First-principles data

CuBSeS (space group I212121) was studied in r2SCAN, where its V/N equals 15.4 Å3/atom.